Cu4PdS4 (I-42m, No. 121) by r²SCAN -> average atomic basin volume of copper from Bader analysis 12.5 Å^3, average atomic basin volume of palladium from Bader analysis 15.9 Å^3, average atomic basin volume of sulfur from Bader analysis 21.5 Å^3
LaPt3Al6 (P21/m, No. 11) by r²SCAN -> average atomic basin volume of lanthanum from Bader analysis 22.9 Å^3, average atomic basin volume of platinum from Bader analysis 35.9 Å^3, average atomic basin volume of aluminum from Bader analysis 8.6 Å^3
Ca3SeS2 (Immm) by r²SCAN -> average atomic basin volume of calcium from Bader analysis 13.5 Å^3, average atomic basin volume of selenium from Bader analysis 36.7 Å^3, average atomic basin volume of sulfur from Bader analysis 33.7 Å^3
CaLa2PdIn3Ge2 (Amm2, No. 38) by r²SCAN -> average atomic basin volume of calcium from Bader analysis 14.8 Å^3, average atomic basin volume of lanthanum from Bader analysis 23.5 Å^3, average atomic basin volume of palladium from Bader analysis 24.1 Å^3, average atomic basin volume of indium from Bader analysis 24.9 Å^3, average atomic basin volume of germanium from Bader analysis 29.8 Å^3
Ti2NbRu (P4/mmm, No. 123) by r²SCAN -> average atomic basin volume of titanium from Bader analysis 10.6 Å^3, average atomic basin volume of niobium from Bader analysis 21.5 Å^3, average atomic basin volume of ruthenium from Bader analysis 21.1 Å^3
Sr3Ir4Ge4 (Immm, No. 71) by r²SCAN -> average atomic basin volume of strontium from Bader analysis 17.7 Å^3, average atomic basin volume of iridium from Bader analysis 25.3 Å^3, average atomic basin volume of germanium from Bader analysis 19.1 Å^3
Ni14PdCu (Amm2, No. 38) by r²SCAN -> average atomic basin volume of nickel from Bader analysis 10.8 Å^3, average atomic basin volume of palladium from Bader analysis 14.2 Å^3, average atomic basin volume of copper from Bader analysis 10.5 Å^3
RbLi2BiI6 (R-3, No. 148) by r2SCAN+rVV10 -> average atomic basin volume of rubidium from Bader analysis 30.0 Å^3, average atomic basin volume of lithium from Bader analysis 4.3 Å^3, average atomic basin volume of bismuth from Bader analysis 24.1 Å^3, average atomic basin volume of iodine from Bader analysis 51.6 Å^3
Ni8In2Bi (P4/mmm, No. 123) by r²SCAN -> average atomic basin volume of nickel from Bader analysis 12.6 Å^3, average atomic basin volume of indium from Bader analysis 14.0 Å^3, average atomic basin volume of bismuth from Bader analysis 23.0 Å^3
Sc3ZrAg2 (P4/mmm, No. 123) by r²SCAN -> average atomic basin volume of scandium from Bader analysis 13.1 Å^3, average atomic basin volume of zirconium from Bader analysis 32.0 Å^3, average atomic basin volume of silver from Bader analysis 27.9 Å^3
Rb2Tl2CdBr6 (C2/m) by r2SCAN+rVV10 -> average atomic basin volume of rubidium from Bader analysis 28.6 Å^3, average atomic basin volume of thallium from Bader analysis 33.8 Å^3, average atomic basin volume of cadmium from Bader analysis 17.4 Å^3, average atomic basin volume of bromine from Bader analysis 40.0 Å^3
ScMg2Pd9 (P4/mmm, No. 123) by r²SCAN -> average atomic basin volume of scandium from Bader analysis 9.8 Å^3, average atomic basin volume of magnesium from Bader analysis 5.4 Å^3, average atomic basin volume of palladium from Bader analysis 18.2 Å^3